Formula & Case & Functional & Remark & Binding energy of F (positive for bound) referenced to the F interstitial 5.2 Å deep in GaN, EF at the conduction-band minimum of GaN [eV] \\
\hline
V_N–F complex near the SiO2/GaN(1-100) interface & in the GaN, 0.5 Å away from interface 1 & r2SCAN & one site in one model; includes a wider rearrangement of the stack; the carrier is trapped on other atoms nearby; not checked against measurements & 3.24 \\